Calculated properties

| Formula | System | Theory | Remark | Harmonic wavenumber [1/cm] |
|---|---|---|---|---|
| Q³ α-cristobalite SiO2(101) surface (4.9 SiOH nm⁻²) | band of the O-H stretch of weakly hydrogen-bonded OH bonded to Si (one mode per cell) at the reacting site before the step O-SiH3* + H2O → O-SiH2(OH)* + H2 (earlier: SiH3(NiPr2) binds at O-H and loses NiPr2 as HNiPr2), 1.6 nm² surface cell | rev-vdW-DF2 | such values missed their lab check in r2SCAN+rVV10 | 3631 |